DFT results

r2SCAN+SOC gives Cs4SeF2 (space group Cmcm) a spin splitting of the valence band of 0.00 meV, a coefficient α of the SOC-induced valence-band spin splitting of 0.00 eV Å, a CB spin splitting of 0.00 meV and a SOC-induced spin-splitting parameter α (conduction band) of 0.00 eV Å.